First-principles data

| crystal | symmetry | case | method | result |
|---|---|---|---|---|
| hexagonal CaLiP | P6_3/mmc | - | PET-OMat-S (machine-learned potential) | volume 19.3 Å³ per atom |
| monoclinic mercury(I) sulfate (Hg2SO4) | P2/c | +1.2% biaxial strain parallel to (001) | rev-vdW-DF2 | computed band gap 1.77 eV |